DFT results

1. SrB4O6F2 [P-1]: r2SCAN density 2.77 g/cm³, energy above competing phases 4 meV/atom, cohesive energy 6.45 eV/atom
2. MgIn2GeN4 [I-42m]: r2SCAN density 5.84 g/cm³, energy above competing phases 40 meV/atom, cohesive energy 4.07 eV/atom
3. Cu5Cr2O10 [P-1]: r2SCAN density 4.73 g/cm³, energy above competing phases 45 meV/atom, cohesive energy 4.44 eV/atom
4. YBi3O6 [R-3]: r2SCAN density 7.79 g/cm³, energy above competing phases 88 meV/atom, cohesive energy 4.66 eV/atom
5. PtTe [R-3m]: r2SCAN+D4 density 11.63 g/cm³, energy above competing phases -6 meV/atom, states at Fermi level 0.44 per eV per atom
6. Mn6Co5Ga [Pmmm]: r2SCAN density 8.05 g/cm³, energy above competing phases 44 meV/atom, cohesive energy 4.00 eV/atom, states at Fermi level 0.37 per eV per atom
7. Ba(BrO3)2 [C2/c]: r2SCAN+rVV10 density 4.21 g/cm³, energy above competing phases 102 meV/atom, cohesive energy 3.27 eV/atom
8. Mg2Ni9O13 [Cm]: r2SCAN density 5.97 g/cm³, energy above competing phases 74 meV/atom, cohesive energy 4.81 eV/atom, states at Fermi level 0.17 per eV per atom
9. Th4Ge3N2 [C2/m]: r2SCAN density 8.99 g/cm³, energy above competing phases 41 meV/atom, cohesive energy 6.24 eV/atom, states at Fermi level 0.12 per eV per atom
10. AuCu3-type ScIn3 [Pm-3m]: r2SCAN density 7.14 g/cm³, energy above competing phases -18 meV/atom, cohesive energy 3.20 eV/atom, states at Fermi level 0.52 per eV per atom
11. Co13Cu3 [Amm2]: r2SCAN density 9.15 g/cm³, energy above competing phases 96 meV/atom, cohesive energy 4.47 eV/atom, states at Fermi level 0.76 per eV per atom
12. ErPSe4 [P-1]: r2SCAN density 5.04 g/cm³, energy above competing phases -34 meV/atom
13. Fe2Co2Ge [R-3m]: r2SCAN density 8.63 g/cm³, energy above competing phases 54 meV/atom, cohesive energy 4.66 eV/atom, states at Fermi level 0.44 per eV per atom
14. IrB [P-6m2]: r2SCAN density 15.67 g/cm³, energy above competing phases 46 meV/atom, cohesive energy 6.87 eV/atom, states at Fermi level 0.41 per eV per atom
15. Tm2Rh3In [P-3m1]: r2SCAN density 11.77 g/cm³, energy above competing phases 9 meV/atom, states at Fermi level 0.30 per eV per atom
16. Ba3SiO5 [I4/mcm]: r2SCAN+rVV10 density 5.84 g/cm³, energy above competing phases -10 meV/atom, cohesive energy 6.09 eV/atom
17. Ca3Pd6Bi5 [Immm]: r2SCAN density 9.37 g/cm³, energy above competing phases 26 meV/atom, cohesive energy 3.61 eV/atom, states at Fermi level 0.42 per eV per atom
18. SrAl2O4 [C2]: r2SCAN density 3.54 g/cm³, energy above competing phases 14 meV/atom, cohesive energy 6.21 eV/atom
19. Y2NpS3 [P-3m1]: r2SCAN density 6.57 g/cm³, energy above competing phases -6 meV/atom, cohesive energy 5.79 eV/atom, states at Fermi level 0.49 per eV per atom
20. Sr2CuF6 [Cmce]: r2SCAN+U+rVV10 density 4.44 g/cm³, energy above competing phases 3 meV/atom [experimental value: Sr2CuF6 (P-4b2): density = 4.36 g/cm³ (X-ray density, X-ray powder diffraction)]
21. ZrTa2B6 [P6/mmm]: r2SCAN density 10.11 g/cm³, energy above competing phases 38 meV/atom, cohesive energy 7.34 eV/atom, states at Fermi level 0.24 per eV per atom
22. FePSe [P21/c]: r2SCAN density 6.31 g/cm³, energy above competing phases 3 meV/atom, cohesive energy 3.91 eV/atom [experimental value: density = 6.2 g/cm³ (arsenopyrite type, 298 K, X-ray density)]
23. Rb3SbSe3 [P213]: r2SCAN density 3.81 g/cm³, energy above competing phases -97 meV/atom, cohesive energy 2.90 eV/atom
24. RbCu2S3 [Cmcm]: r2SCANh density 3.90 g/cm³, energy above competing phases 27 meV/atom